Ga2MgSiN4 (I-42m)
functional: a calculation of effective masses (r²SCAN on HSE06's structure, without spin-orbit coupling)
distance from the electrons' edge to the other spin's: 0.00 eV
electrons' distance to the next band at their edge: 0.58 eV
holes' least distance to the next band, among the states near their edge: 0.48 eV
hole mass in the lightest direction: 0.84 mₑ
hole mass in the heaviest direction: 1.64 mₑ
distance from the holes' edge to the other spin's: 0.00 eV

InRh2NiB (P4/mmm), (1 0 1)-oriented surface, no spin
functional: DFT-r2SCAN
surface energy: 2.0 J/m2

Cs2AlHF4 (Pnma)
functional: DFT-r2SCAN
volume: 18 Å³/atom

Tl2MgC2O6 (R-3m)
functional: r²SCAN+rVV10
density: 6.20 g/cm³
energy above competing phases: 9 meV/atom
cohesive energy: 5.24 eV/atom

PdFe2MgO6 (R3)
functional: a search for hops corrected in HSE06 (with a learned potential, which alone relaxed some or all structures)
remark: here with no correction for the supercell's size
migration barrier for interstitial Cu along the easiest path, by HSE06: 0.932 eV

GaZnSbTe (Pmn21), (0 1 0)-oriented surface
functional: r²SCAN+rVV10
surface energy: 0.4 J/m2

Y15SmO24 (C2)
functional: DFT-r2SCAN
density: 5.16 g/cm³
energy above competing phases: 1 meV/atom

Sb2TeSe2 (R3m)
functional: r²SCAN with spin-orbit coupling
spin splitting at the conduction edge in r2SCAN: 351 meV
valley splitting of the valence edge in r2SCAN: 0.000 meV